First-principles data

Be2Zn2STe3 (Cm), +2% biaxial strain in the (001) plane by DFT (PBEsol) → energy relative to the unstrained cell 5.634 meV/atom, mean in-plane stress, positive in tension 2.011 GPa
TiAu2 (I4/mmm), (001) biaxial strain, ε = +0.8% by MACE-MPA-0 (machine-learned potential) → energy relative to the unstrained cell 1.905 meV/atom, mean in-plane stress, positive in tension 2.178 GPa
In3Al2As2Sb3 (R3m), (0001) biaxial strain, ε = -1% by DFT (PBE) → energy relative to the unstrained cell 1.922 meV/atom, mean in-plane stress, positive in tension -0.991 GPa
TiSn3S4Se4 (Cm), +3% strain applied along the [100] axis by DFT (PBEsol) → energy relative to the unstrained cell 3.278 meV/atom, uniaxial stress, positive in tension 1.530 GPa